First-principles data

## low-cristobalite SiO₂(101) (single-silanol coverage: 4.9 nm⁻²), band of the bend of OH bonded to Hf and Si (one mode per cell) at the reacting site before the step O-HfI3* + H2O → O-HfI2(OH)* + HI (earlier: HfI4 binds at O-H and loses I as HI), simulation cell of 1.6 nm²
r²SCAN+rVV10 results
remark: such values missed their lab check in r2SCAN+rVV10
harmonic vibrational wavenumber ν̃: 1153 cm-1
harmonic frequency with H replaced by D: 873 cm-1